At the r2SCAN+rVV10 level, BaMg5Bi4 (P-3m1) shows a mean atomic volume of 30.6 Å3/atom.

At the HSE06 level, Cs4MnFe3O8 (cesium manganese iron oxide) (P2_1/m) shows a formation energy from the elements of -1.70 eV atom⁻¹.

According to r2SCAN+rVV10, Ir2Si3Te3 (R-3) has a theoretical density of 8.22 g/cc, a ΔE vs. competing phases of 6 meV atom⁻¹ and a cohesive energy of 5.08 eV atom⁻¹.

At the r2SCAN+U level, cobalt tantalate (CoTa2O6) (Pbcn) (remark: the magnetic order is undecided) shows a maximum atomic magnetic moment μ_max of 2.62 Bohr magnetons, a magnetisation μ0M of 0.34 T and a lowest energy among non-FM spin configurations, referenced to FM of 0.0 meV per magnetic atom.